Simulation summary

DFT-HSE06 predicts that the (21-31) surface of ZrY6O12 [No. 148] (terminated by O (out of 3 O) over 3 O and O, from the bulk band edges) has an ionization potential of 7.0 eV.
DFT-r2SCAN gives the (11-1) surface of silver indium diphosphate (AgInP2O7) [No. 14] (terminated by 2 O (out of 5 O) over O (out of PO2), P, Ag, Ag, O, PO (out of PO2), 3 O (out of 5 O) and O, from the bulk band edges) an ionization potential of 8.2 eV.
DFT-HSE06 gives the (210) surface of NaCl-type strontium telluride (terminated by SrTe over SrTe, from the bulk band edges) an ionization potential of 4.9 eV.
DFT-HSE06 predicts that the (001) surface of ScCrO3 [Pnma] (ending in 2 O over O, from the bulk band edges) has an ionization potential of 6.4 eV.